Calculated properties

[r2SCAN] Ti2ZnGe3 [Amm2], +2% biaxial strain in the (100) plane: lowest optical phonon at the zone centre (negative if imaginary) = 81.90 cm⁻¹
[r²SCAN+D3(BJ)] Pt3TeSSe4 [P3m1], +2% biaxial strain in the (0001) plane: lowest optical phonon at the zone centre (negative if imaginary) = 30.81 cm⁻¹
[HSE06] Ta2VMoGa2 [P-4m2], on the lattice of Hf2VMoGa2: lowest optical phonon at the zone centre (negative if imaginary) = 40.96 cm⁻¹
[PBEsol] Sr3Hf2PbO9 [P-3m1], on the lattice of Ba3Hf2PbO9: lowest optical phonon at the zone centre (negative if imaginary) = -136.2 cm⁻¹, mean electronic relative permittivity = 4.721, long-wavelength refractive index (mean over directions) = 2.173, birefringence (extraordinary less ordinary index) = -0.004